Computed values

Crystal, Method, Mean electron mass [electron masses]
rhombohedral TaBiBa2O6, PBE, 0.49